Simulation summary

We ran r2SCAN+rVV10 on rhombohedral LiMgTiWO6 (space group R3, no. 146) and found that its unsigned degree of spin polarisation at E_F is 94 % and its FM stabilisation energy against the most favourable competing order is 7 meV per magnetic atom.